Simulation summary

Within LAK on r2SCAN geometries, an O atom (bonded to 2 In and 1 Zn; 2.90 Å from the defect) (the lower in coupling of 2 such) at an O vacancy (charge 0; the missing O was bonded to 1 In, 2 Ga and 1 Zn; nearest metals In at 1.2 Å, Ga at 1.7 Å, Ga at 2.3 Å, Zn at 2.6 Å and In at 3.6 Å) in melt-quenched amorphous InGaZnO4 (quench rate 270 K/ps) (remark: such values missed their lab check; a learned potential made the glass) is found to have a nuclear quadrupole coupling constant C_Q of ¹⁷O of 4.18 MHz.